Calculations on InAlNSb (space group R3m) with revTPSS (remark: doubtful) yield a density of states within about 0.4 eV of the Fermi level of 0.231 states/eV per atom. Calculations on a neutral C vacancy (site 3 of 4) in GeSi4C4Sn (space group P3m1) (30-atom cell) with GFN1-xTB (tight binding) yield a density of states within about 0.4 eV of the Fermi level of 0.180 states/eV per atom. With PBEsol, we obtain for the V(Lu)^{×} defect in cubic LuH2 (24-atom cell) a density of states within about 0.4 eV of the Fermi level of 0.196 states/eV per atom. With RPBE, we obtain for RbBa3 (space group P63/mmc) a density of states within about 0.4 eV of the Fermi level of 1.097 states/eV per atom and a highest zone-centre vibration of the computed cell of 81.40 cm⁻¹. With r2SCAN, we obtain for HfZrW3Ti3Si8 (space group Pmm2) a density of states within about 0.4 eV of the Fermi level of 0.485 states/eV per atom. Calculations on the O(N) defect (site 2 of 3) in TaNb3PN3 (space group Pm) (1 in 12) with r2SCAN yield a density of states within about 0.4 eV of the Fermi level of 0.136 states/eV per atom. Calculations on the V(N)^{×} defect in TaMoN2 (space group P-3m1) (36-atom cell) with PBE yield a density of states within about 0.4 eV of the Fermi level of 0.394 states/eV per atom. With PBEsol, we obtain for the N(O) defect (next to 1 Cu and 1 La) in SrLaCuO4 (space group I4mm) (25% N) a density of states within about 0.4 eV of the Fermi level of 0.458 states/eV per atom. With WC, we obtain for C substituting for N (next to 3 Nb and 3 Ta) in TaNb3N4 (space group P-6m2) (1 in 16) a density of states within about 0.4 eV of the Fermi level of 0.234 states/eV per atom. With LDA, we obtain for the Ta(Si)^{×} defect (10-fold site) in Ta5Si3 (space group Fmmm) (32-atom cell) a density of states within about 0.4 eV of the Fermi level of 0.410 states/eV per atom. Calculations on the Al(Ta)^{×} defect in Ti2TaAl5 (space group P4/mmm) (32-atom cell) with PBEsol yield a density of states within about 0.4 eV of the Fermi level of 0.524 states/eV per atom. Calculations on ordered Ta0.5Nb0.5 (space group Pm-3m) with PBEsol yield a density of states within about 0.4 eV of the Fermi level of 1.323 states/eV per atom, a shear modulus (Hill average) of 50.28 GPa, a Young's modulus (Hill average) of 138.9 GPa and an energy of mixing from Nb and Ta in the Im-3m structure of 0.312 meV/atom. Calculations on the Ta(Hf) defect in WHfSTe3 (space group P3m1) (1 in 4) with r²SCAN+rVV10 yield a density of states within about 0.4 eV of the Fermi level of 0.434 states/eV per atom. With PBEsol, we obtain for the Al(Rh)^{×} defect in RhCoAl2 (space group P4/mmm) (32-atom cell) a density of states within about 0.4 eV of the Fermi level of 0.430 states/eV per atom, a spin polarisation near the Fermi level of 6.90 %, a net spin moment of the cell of 2.057 μB and a largest spin moment on one atom of 0.371 μB. With PBEsol, we obtain for Sn substituting for Al (site 2 of 2) in Al4Zr2C5 (space group R-3m) (8.33% Sn) a density of states within about 0.4 eV of the Fermi level of 0.148 states/eV per atom. With WC, we obtain for ordered Hf0.75Zr0.25N (space group Pmmm) a density of states within about 0.4 eV of the Fermi level of 0.299 states/eV per atom. Calculations on Hf2ZrTi2N5 (space group Imm2) with PBE yield a density of states within about 0.4 eV of the Fermi level of 0.407 states/eV per atom. Calculations on Ir5CoAl6 (space group Cmmm) with r2SCAN yield a density of states within about 0.4 eV of the Fermi level of 0.195 states/eV per atom, a spin polarisation near the Fermi level of 35.75 % and a largest spin moment on one atom of 1.164 μB. With r2SCAN, we obtain for a vanadium dopant on a tantalum site (next to 4 Fe and 4 Ta) in Ta3Fe (space group Fm-3m) (1 in 24) a density of states within about 0.4 eV of the Fermi level of 0.754 states/eV per atom. Calculations on the Nb(Ta)^{×} defect (site 1 of 3) in Ta5NbN6 (space group Pmm2) (24-atom cell) with r2SCAN yield a density of states within about 0.4 eV of the Fermi level of 0.057 states/eV per atom. Calculations on the Vac(W)^{×} defect in WVS2Se2 (space group P-6m2) (24-atom cell) with PBE+D3(BJ) (remark: doubtful: the average over energy may be far from the value at the Fermi level itself, and can even change the other way) yield a density of states within about 0.4 eV of the Fermi level of 0.598 states/eV per atom. Calculations on the B(i)^{×} defect in ordered Ti0.5Zr0.5N (space group P4/mmm) (32-atom cell) with PBE yield a density of states within about 0.4 eV of the Fermi level of 0.370 states/eV per atom. With PBE, we obtain for a neutral H interstitial in ZrTaSi2 (space group R-3m) (28-atom cell) a density of states within about 0.4 eV of the Fermi level of 0.487 states/eV per atom. Calculations on the Sn(Al) defect in Zr5Al2C3 (space group R-3m) (16.7% Sn) with LDA yield a density of states within about 0.4 eV of the Fermi level of 0.320 states/eV per atom. Calculations on Sn2Si6C7Ge (space group P3m1) with AM05 yield a density of states within about 0.4 eV of the Fermi level of 0.111 states/eV per atom. With optB86b-vdW, we obtain for ordered Si0.375Ge0.625 (space group P1) a density of states within about 0.4 eV of the Fermi level of 0.169 states/eV per atom. With LDA, we obtain for InVP2Br2 (space group P-6m2) a density of states within about 0.4 eV of the Fermi level of 0.565 states/eV per atom. Calculations on the W(Mo) defect in MoAl2 (space group P4/mmm) (1 in 12) with PBE yield a density of states within about 0.4 eV of the Fermi level of 0.440 states/eV per atom. Calculations on Al substituting for Si (site 2 of 7) in Si7C6Ge (space group Cm) (7.14% Al) with r²SCAN+rVV10 yield a density of states within about 0.4 eV of the Fermi level of 0.019 states/eV per atom. With revPBE+D3(BJ), we obtain for the V(Al)^{×} defect (5-fold site) in BaAl4 (space group I4/mmm) (under +1.5% of biaxial strain in the (001) plane, 25-atom cell) a density of states within about 0.4 eV of the Fermi level of 0.340 states/eV per atom. With PBE, we obtain for Cl substituting for S (5-fold site) in LiScTaS4 (space group P2/m) (12.5% Cl) a density of states within about 0.4 eV of the Fermi level of 0.251 states/eV per atom. Calculations on the F(O) defect (6-fold site) in Sr2ZrRuO6 (space group I4/m) (8.33% F) with LAK yield a density of states within about 0.4 eV of the Fermi level of 0.161 states/eV per atom, a spin polarisation near the Fermi level of -96.74 %, a net spin moment of the cell of 3 μB and a largest spin moment on one atom of 1.456 μB.